We ran DFT-r2SCAN on the Ti3CO(110) surface (space group C2/c, monoclinic) and found that its surface formation energy is 1.8 J/m^2.
We ran r²SCAN+rVV10 on the (110) surface of Gd3RuO7 (space group Cmcm) (remark: may be polar) and found that its surface formation energy is 1.4 J/m^2.
We ran DFT-PBEsol on the (10-12) surface of CuNb2CS2 (space group P3m1) and found that its surface formation energy is 1.0 J/m^2.
When the Ba2La2MgTi3O12(10-14) surface (space group R-3m, rhombohedral) is calculated with DFT-r2SCAN, the surface formation energy is 1.2 J/m^2.
We ran DFT-r2SCAN on the Cs8Hg7NiH8F48(001) surface (space group Cm, monoclinic) (nonmagnetic calculation) and found that its surface formation energy is 0.2 J/m^2.
When a (10-10)-oriented surface of indium aluminum nitride (InAlN2) (space group P3m1, trigonal) is calculated with r²SCAN+rVV10, the surface formation energy is 1.7 J/m^2.
When the intermetallic Mn2Co3Al(010) surface (space group Cmmm, orthorhombic) is calculated with DFT-r2SCAN, the surface formation energy is 2.3 J/m^2.
When the eta2-CuAl(51-1) surface (space group C2/m, monoclinic) is calculated with DFT-r2SCAN, the surface formation energy is 1.4 J/m^2.